We ran LDA on the (0001) facet of Fe2Co2Ge in R-3m (12.4 Å thin film) (remark: doubtful: it includes the strain energy of another functional's geometry) and found that its γ_surf is 2.64 J/m².